An O atom (bonded to 1 Ga and 2 Zn; 3.73 Å from the defect) at interstitial H (charge +1; as a hydroxyl; nearest metals Ga at 2.4 Å, Zn at 2.4 Å, In at 3.1 Å, Ga at 3.3 Å and Ga at 3.3 Å) in amorphous InGaZnO4 of low density (5.24 g/cm³) was studied in r2SCAN (remark: not checked against measurements; a learned potential made the glass; without the cell's charged background, about 0.2 eV higher per unit of positive charge; with the core hole its sign may differ), where its initial-state contribution to the O 1s binding energy shift from the average over O atoms in the defect-free film equals -0.43 eV and its ΔE_B(O 1s, initial state) with respect to the same site in the defect-free cell equals 0.07 eV. Within r2SCAN, an O atom (bonded to 2 In and 2 Zn; 2.49 Å from the defect) at an O vacancy holding one H (charge -1; as H on metal; the missing O was bonded to 1 In, 1 Ga and 2 Zn; nearest metals In at 1.8 Å, Zn at 2.0 Å, Zn at 2.3 Å, Ga at 2.7 Å and Ga at 3.5 Å) in In-Ga-Zn oxide (amorphous, 2:1:1 metal atomic ratio) (remark: not checked against measurements; a learned potential made the glass; it may ionize in a larger cell; metals trap two of the electrons, and in HSE06 such forms are almost never as stable as charge +1; without the cell's charged background, about 0.2 eV higher per unit of positive charge; with the core hole its sign may differ) is found to have an initial-state contribution to the O 1s binding energy shift from the average over O atoms in the defect-free film of 0.34 eV and a ΔE_B(O 1s, initial state) with respect to the same site in the defect-free cell of 0.25 eV. An O atom (bonded to 1 Ga and 2 Zn; 3.35 Å from the defect) at an O vacancy holding one H (charge -1; as H on metal; the missing O was bonded to 1 In, 1 Ga and 2 Zn; nearest metals Zn at 1.9 Å, Zn at 1.9 Å, In at 2.5 Å, Ga at 2.9 Å and In at 3.4 Å) in amorphous In-Ga-Zn oxide (In:Ga:Zn = 1:1:2) was studied in r2SCAN (remark: not checked against measurements; a learned potential made the glass; it may ionize in a larger cell; metals trap two of the electrons, and in HSE06 such forms are almost never as stable as charge +1; includes a lasting rearrangement of the glass; without the cell's charged background, about 0.2 eV higher per unit of positive charge; with the core hole its sign may differ), where its initial-state contribution to the O 1s binding energy shift from the average over O atoms in the defect-free film equals 0.23 eV and its ΔE_B(O 1s, initial state) with respect to the same site in the defect-free cell equals 0.05 eV. An O atom (bonded to 1 In and 2 Ga; 2.97 Å from the defect) at interstitial H (charge +1; as a hydroxyl; nearest metals Zn at 2.5 Å, Zn at 2.5 Å, In at 2.5 Å, Ga at 2.8 Å and Ga at 2.8 Å) in In-Ga-Zn oxide (amorphous, 4:2:3 metal atomic ratio) was studied in r2SCAN (remark: not checked against measurements; a learned potential made the glass; without the cell's charged background, about 0.2 eV higher per unit of positive charge; with the core hole its sign may differ), where its initial-state contribution to the O 1s binding energy shift from the average over O atoms in the defect-free film equals 0.03 eV and its ΔE_B(O 1s, initial state) with respect to the same site in the defect-free cell equals 0.04 eV. An O atom (bonded to 2 In, 1 Ga and 1 Zn; 3.76 Å from the defect) at an O vacancy (charge 0; the missing O was bonded to 2 In and 2 Ga; nearest metals In at 2.1 Å, In at 2.1 Å, Ga at 2.1 Å, Ga at 2.4 Å and In at 3.5 Å) in amorphous In-Ga-Zn oxide (In:Ga:Zn = 3:2:1) was studied in r2SCAN (remark: not checked against measurements; a learned potential made the glass; with the core hole its sign may differ), where its initial-state contribution to the O 1s binding energy shift from the average over O atoms in the defect-free film equals -0.45 eV and its ΔE_B(O 1s, initial state) with respect to the same site in the defect-free cell equals -0.17 eV. Within r2SCAN, an O atom (bonded to 3 In; 3.87 Å from the defect) at interstitial H (charge +1; as a hydroxyl; nearest metals In at 2.5 Å, In at 2.6 Å, In at 2.8 Å, In at 2.9 Å and In at 2.9 Å) in amorphous In-Ga oxide (In:Ga = 3:1) (remark: not checked against measurements; a learned potential made the glass; without the cell's charged background, about 0.2 eV higher per unit of positive charge; with the core hole its sign may differ) is found to have an initial-state contribution to the O 1s binding energy shift from the average over O atoms in the defect-free film of 0.12 eV and a ΔE_B(O 1s, initial state) with respect to the same site in the defect-free cell of 0.29 eV.